{"formula": "L12 TaCo3(111) surface", "sg": "#221", "case": "d_slab = 4.1 Å", "xc": "PBEsol", "surface energy [J/m²]": 3.0}
{"formula": "PNbS4", "sg": "I-4", "case": "Mo substituting for Nb, 1 in 8", "xc": "PBEsol", "lattice constant a [Å]": 5.627, "lattice constant c [Å]": 9.232, "mean distance from the doped site to its 4 nearest neighbours [Å]": 2.264, "change in volume per atom [%]": -0.340}
{"formula": "CsCl-type CsH", "sg": "Pm-3m", "case": "neutral Cs interstitial, 32-atom cell", "xc": "PBE", "largest shift of a host atom [Å]": 1.065}
{"formula": "SnF4", "sg": "I4/mmm", "case": "sheet, 1 layer", "xc": "r2SCAN+D3(BJ)", "electron affinity [eV]": 6.3}